r2SCAN predicts that intermetallic In2Ga4Al (Cmmm) has an average partial charge on indium by Bader partitioning of 0.06 e, an average partial charge on gallium by Bader partitioning of -0.19 e and an average partial charge on aluminum by Bader partitioning of 0.62 e.

r2SCAN predicts that lanthanum nickel protactinium sulfide (La2NiPaS5) (Cmc21) has an average partial charge on lanthanum by Bader partitioning of 1.85 e, an average partial charge on nickel by Bader partitioning of 0.23 e, an average partial charge on protactinium by Bader partitioning of 2.07 e and an average partial charge on sulfur by Bader partitioning of -1.20 e.

r2SCAN+rVV10 predicts that Ca5GeSb2 (Pnma) has an average partial charge on calcium by Bader partitioning of 1.36 e, an average partial charge on germanium by Bader partitioning of -2.54 e and an average partial charge on antimony by Bader partitioning of -2.13 e.

r2SCAN+rVV10 predicts that YSeBr (Pmmn) has an average partial charge on yttrium by Bader partitioning of 2.02 e, an average partial charge on selenium by Bader partitioning of -1.30 e and an average partial charge on bromine by Bader partitioning of -0.71 e.

r2SCAN+rVV10 gives AuSb3 (Cmmm) an average partial charge on gold by Bader partitioning of -0.58 e and an average partial charge on antimony by Bader partitioning of 0.19 e.

r2SCAN+rVV10 gives C10H15ClCuN2O2S (P-1) an average partial charge on nitrogen by Bader partitioning of -1.31 e, an average partial charge on hydrogen by Bader partitioning of 0.11 e, an average partial charge on copper by Bader partitioning of 1.00 e, an average partial charge on carbon by Bader partitioning of 0.31 e, an average partial charge on oxygen by Bader partitioning of -1.23 e and an average partial charge on sulfur by Bader partitioning of 0.05 e.

r2SCAN gives intermetallic NbRh3 (P63/mmc) an average partial charge on niobium by Bader partitioning of 1.48 e and an average partial charge on rhodium by Bader partitioning of -0.49 e.

r2SCAN predicts that intermetallic TaNi6In (P4/mmm) has an average partial charge on tantalum by Bader partitioning of 1.36 e, an average partial charge on nickel by Bader partitioning of -0.32 e and an average partial charge on indium by Bader partitioning of 0.53 e.

r2SCAN predicts that La3Pt4Ga2 (C2/m) has an average partial charge on lanthanum by Bader partitioning of 1.59 e, an average partial charge on platinum by Bader partitioning of -1.34 e and an average partial charge on gallium by Bader partitioning of 0.30 e.

r2SCAN gives cesium yttrium tantalum oxide (Cs3YTa2O8) (P-3m1) an average partial charge on cesium by Bader partitioning of 0.86 e, an average partial charge on yttrium by Bader partitioning of 2.32 e, an average partial charge on tantalum by Bader partitioning of 2.75 e and an average partial charge on oxygen by Bader partitioning of -1.30 e.

r2SCAN predicts that LaGa3(BO3)4 (R32) has an average partial charge on lanthanum by Bader partitioning of 2.25 e, an average partial charge on gallium by Bader partitioning of 2.09 e, an average partial charge on boron by Bader partitioning of 2.42 e and an average partial charge on oxygen by Bader partitioning of -1.52 e.

r2SCAN predicts that Ti3CoRh2 (P4/mmm) has an average partial charge on titanium by Bader partitioning of 1.40 e, an average partial charge on cobalt by Bader partitioning of -1.22 e and an average partial charge on rhodium by Bader partitioning of -1.49 e.